Computed values

[GGA-PBEsol] SrZrAs₂ in R3̄m, neutral zirconium-on-strontium antisite defect (ZrSr), cell size N_atoms = 28: mean outward shift of the defect site's first shell of neighbours = -0.173 Å, largest shift of a host atom = 0.175 Å
[GGA-PBEsol] TiSiC₂ in P3m1, neutral silicon vacancy defect (VSi) (site 2 of 2), biaxially strained by -1.5% in the (0001) plane (ordered-cell indices), supercell of 32 atoms (remark: doubtful: the cell, or its vacuum, may be too small for this result): mean outward shift of the defect site's first shell of neighbours = 0.605 Å, largest shift of a host atom = 1.237 Å
[GGA-PBEsol] CuFeTi₂O₆ in R3, neutral copper vacancy defect (VCu), cell size N_atoms = 40: mean outward shift of the defect site's first shell of neighbours = 0.102 Å, largest shift of a host atom = 0.105 Å
[PBE+D3(BJ)] ordered TaSe₁.₅S₀.₅ in P3m1, neutral sulfur vacancy defect (VS), cell size N_atoms = 24: mean outward shift of the defect site's first shell of neighbours = -0.070 Å, largest shift of a host atom = 0.104 Å
[rev-vdW-DF2] TiMoSe2Te2 in P-6m2, neutral Mo vacancy, 24-atom cell: mean outward shift of the defect site's first shell of neighbours = 0.027 Å, largest shift of a host atom = 0.052 Å
[r2SCAN+D3(BJ)] ZrPtS₂Se₂ in P3m1, neutral selenium-on-sulfur antisite defect (SeS) (next to 3 Zr), cell size N_atoms = 24: mean outward shift of the defect site's first shell of neighbours = 0.027 Å, largest shift of a host atom = 0.030 Å
[r2SCAN+D3(BJ)] Hf₃Zr₂S₃Se₇ in P3m1, neutral zirconium vacancy defect (VZr) (site 1 of 2), cell size N_atoms = 45: mean outward shift of the defect site's first shell of neighbours = -0.128 Å, largest shift of a host atom = 0.135 Å
[PBE+D3(BJ)] Hf₂Zr₂SnS₁₀ in P3̄m1, neutral tin-on-zirconium antisite defect (SnZr), cell size N_atoms = 45: mean outward shift of the defect site's first shell of neighbours = 0.024 Å, largest shift of a host atom = 0.028 Å